Calculated properties

Within r²SCAN, Cs2PbZn (#63) is found to have a mh* (∥ a) of 0.81 m_e, a hole effective mass along [001] of 1.8 m_e and an effective hole mass parallel to b of 3.1 m_e. Within r2SCAN+rVV10, C5H11NNiO7S (P21) is found to have a hole eff. mass (13° from a) of 5.9 m_e, an effective hole mass parallel to b of 5.9 m_e and a hole effective mass mh* at 13° from the (001) normal of 16 m_e. BaCo2O6Sr (#187) was studied in r2SCAN+U, where its in-plane (ab) hole effective mass equals 2.4 m_e and its hole effective mass along [001] equals 4.2 m_e. Within r2SCAN+rVV10, AgCaCl4Rb (#11) is found to have an effective hole mass parallel to b of 1.1 m_e and a mh* (∥ a) of 13 m_e. Within r2SCAN+rVV10, C9H9N3O4 (#2) is found to have a hole mass mh at 6 degrees from [1−10] of 47 m_e. CsAuBr2 (R-3m) was studied in r2SCAN+rVV10, where its in-plane (ab) hole effective mass equals 5.7 m_e and its hole effective mass along [001] equals 1.1 m_e. PbMg2Cl6 (P-31m) was studied in r2SCAN+rVV10, where its in-plane (ab) hole effective mass equals 2.0 m_e and its hole effective mass along [001] equals 0.79 m_e. Within r2SCAN+rVV10, BaHgSnS4 (Ama2) is found to have an effective hole mass parallel to b of 0.86 m_e, a mh* (∥ a) of 1.1 m_e and a hole effective mass along [001] of 1.4 m_e. Within r2SCAN+U, AlCrO6Sb (#102) is found to have an in-plane (ab) hole effective mass of 1.8 m_e and a hole effective mass along [001] of 2.4 m_e. Within r²SCAN, PmBiPa2O8 (Pmmm) is found to have an effective hole mass parallel to b of 0.52 m_e, a mh* (∥ a) of 1.2 m_e and a hole effective mass along [001] of 2.0 m_e. Ga4In12O15Rh2 (#31) was studied in r²SCAN, where its hole effective mass along [001] equals 1.5 m_e, its effective hole mass parallel to b equals 2.0 m_e and its mh* (∥ a) equals 3.0 m_e. Within r2SCAN+rVV10, Br6GdLiNa2 (#146) is found to have an in-plane (ab) hole effective mass of 4.0 m_e and a hole effective mass along [001] of 1.2 m_e. GeLaN2 (#15) was studied in r²SCAN, where its hole mass 19° off the bc-plane normal equals 1.4 m_e, its mh* (19° from c) equals 1.8 m_e and its effective hole mass parallel to b equals 2.6 m_e. Within r²SCAN, Ba2NbS6Sc (#166) is found to have an in-plane (ab) hole effective mass of 0.62 m_e and a hole effective mass along [001] of 1.5 m_e. Within r2SCAN+U, CsSnMoF6 (Imma) is found to have a mh* (∥ a) of 0.94 m_e, a hole effective mass along [001] of 2.4 m_e and an effective hole mass parallel to b of 3.9 m_e. GaO6RhTa (#102) was studied in r²SCAN, where its in-plane (ab) hole effective mass equals 2.5 m_e and its hole effective mass along [001] equals 6.0 m_e.